First-principles data

compound  symmetry  system  method  remark  result
trigonal BiSb5Se6Te3  P3m1  -  rev-vdW-DF2  -  volume 29.2 A^3/atom
tetragonal In2Al3CuSe8  P-4  -  evGW0@r²SCAN  -  theoretical energy band gap 1.44 eV
triclinic Ta2AgNaN4  P1  at a pressure of 8 GPa  r²SCAN  -  unit cell dimension a 5.703 Å; unit-cell parameter b 5.710 Å; c-axis length 11.26 Å; ρ_calc 8.056 g cm⁻³; average nearest-neighbor distance 2.017 Å; minimum first-shell coordination distance d_min of Na 2.286 Å
Ti6CuRhPt4  Fmmm  -  HISS  -  theoretical energy band gap 0.00 eV
orthorhombic AlIn3P2Sb2  Amm2  -  GGA-PBEsol  -  volume 28.4 A^3/atom
tetragonal Sn2Ag6Ca  P4/mmm  -  HSE  -  volume 21.8 A^3/atom
monoclinic Cd3PbS4  Pm  -  PBEsol+D3(BJ)  -  conduction-band effective mass 0.26 m_0
triclinic C3H6Cl6Si3  P-1  at a pressure of 2 GPa  r²SCAN+D3(BJ)  -  distance from Si to its farthest first-shell neighbor 2.063 Å; volume change -13.06 %
trigonal LaHBrI  P-3m1  -  MS-B86bl  -  conduction-band effective mass 1.62 m_0
CaV2O6  P-31m  -  TM  -  volume 11.8 A^3/atom
monoclinic Co3Mn9Tm2As7  Pm  -  GGA-PBE  -  volume 14.4 A^3/atom
orthorhombic FeCa2O3  Immm  -  PET-OMat-S (machine-learned potential)  -  wavenumber of the lowest-lying optical phonon at the Brillouin zone centre (negative if imaginary) 97.38 cm-1
tetragonal Pd6FeHf  P4/mmm  (001) biaxial strain, ε = -2.4%  LDA  -  E(ε) − E(0) 15.11 meV/atom; average in-plane normal stress (+ tensile, − compressive) -7.431 GPa
tetragonal GaCd2AgS4  I-42m  -  HSE  -  conduction-band effective mass 0.18 m_0
Ca3In2O6  I4/mmm  -  MACE-MPA-0 (machine-learned potential)  -  wavenumber of the lowest-lying optical phonon at the Brillouin zone centre (negative if imaginary) -155.9 cm-1
hexagonal OsN3O3Br  P6_3mc  -  r²SCAN+rVV10  doubtful  directionally averaged hole effective mass (harmonic mean) 3.227 m_0